DFT results

Calculations on Nb3GaN (Cmcm) (-0.8% biaxial strain in the (001) plane) with DFT-HSE06 yield a calculated energy band gap of 0.00 eV. Calculations on IrSeSO8 (Cm) with MACE-MPA-0+D3(BJ) (machine-learned potential) yield an E_f of -0.92 eV per atom. With DFT (LDA), we obtain for AlInGa2PSb3 (P1) (P1 order with 50% unlike pairs) an energy relative to the ordered Pm structure of -1.886 meV per atom. With optB86b-vdW, we obtain for C16H22Br6F2Sb2Sn (P-1) (remark: doubtful) an electron effective mass of 2.13 m0. With PET-OMat-S (machine-learned potential), we obtain for Sr3As2 (strontium arsenide) (Immm) a Debye temperature ΘD from the average sound velocity of 167.0 K. With DFT (LDA), we obtain for LiZrPdAl (P4/nmm) (remark: doubtful: it includes the strain energy of another functional's geometry) an energy relative to the ordered F-43m structure of 183.9 meV per atom. Calculations on Ta2CrFe (Fm-3m) with DFT-PBEsol yield a density of states within about 0.4 eV of the Fermi energy of 0.669 states/eV per atom. With DFT-r2SCAN, we obtain for SrFeCr2O8 (P-3m1) (ε_[11-20] = -1%, uniaxial) a length of lattice vector a of 5.413 Å, a unit-cell parameter c of 6.770 Å, a ρ_calc of 3.658 g/cm³, an average nearest-neighbor distance of 1.755 Å, a minimum distance from O to its nearest neighbors of 1.622 Å and a longest center-to-vertex distance in the O coordination polyhedron of 1.664 Å.